{"formula": "Pt2C2O2Cl3", "sg": "Cm", "xc": "r2SCAN+D4", "net spin moment [Bohr magnetons per atom]": 0.00}
{"formula": "Sr(OH)2", "sg": "P63mc", "xc": "r2SCAN+rVV10", "net spin moment [Bohr magnetons per atom]": 0.00}
{"formula": "SrBiO2Br", "sg": "Cmcm", "case": "pair: Bi Sr", "xc": "PET-MAD, in a cluster expansion on structures that the potential relaxed and DFT didn't", "order–disorder transition temperature from an MLIP-based cluster expansion [K]": 1254, "complete disordering temperature (MLIP-based cluster expansion) [K]": 1366, "antisite concentration at 1000 K from a cluster expansion fitted to a machine-learned potential [%]": 0.9, "energy of ordering from the cluster expansion of a machine-learned force field [meV/atom]": 58}
{"formula": "Ta3Mn8Al5", "sg": "I4/mmm", "xc": "r2SCAN meta-GGA", "V/N [Å^3/atom]": 14.6}